First-principles data

HfZrO4 [Pc], La on Zr's site next to Sc on Hf's site, polar orthorhombic phase, Hf and Zr in alternate (001) planes, charge -1, spin 1/2, about C1 symmetry, nucleus: Sc with 7 O at 2.03 to 2.40 Å, part of the defect, 2.09 Å from the atom with the most spin by PBEsol on HSE06 geometries (remark: not checked against measurements; this charge is never the stable one; the sign means little, as η is near 1) -> quadrupole coupling eQVzz/h of ⁴⁵Sc -6.13 MHz
baddeleyite (O2Zr), nitrogen–scandium defect pair (N_{O}–Sc_{Zr}), charge -1, spin 1/2, on the O site with 4 Zr at a mean 2.21 Å, about C1 symmetry, nucleus: Sc with 6 O at 2.03 to 2.26 Å and 1 N at 2.56 Å, part of the defect, 2.56 Å from the atom with the most spin by r²SCAN on HSE06 geometries (remark: not checked against measurements; this charge is never the stable one) -> quadrupole coupling eQVzz/h of ⁴⁵Sc -13.1 MHz
AlN, germanium–scandium defect pair (Ge_{Al}–Sc_{Al}), charge 0, spin 1/2, about C1 symmetry, nucleus: Sc with 4 N at 2.05 to 2.10 Å, part of the defect, 2.86 Å from the atom with the most spin by PBEsol on HSE06 geometries (remark: not checked against measurements; this charge is never the stable one) -> quadrupole coupling eQVzz/h of ⁴⁵Sc -11.1 MHz
orthorhombic HfO2 [Pca21, no. 29], scandium–zirconium defect pair (Sc_{Hf}–Zr_{Hf}), charge 0, spin 1/2, about C1 symmetry, nucleus: Sc with 7 O at 2.11 to 2.30 Å, part of the defect, 2.16 Å from the atom with the most spin by DD-PBE0 on HSE06 geometries (remark: not checked against measurements; the electron may be partly the host's own) -> quadrupole coupling eQVzz/h of ⁴⁵Sc 9.31 MHz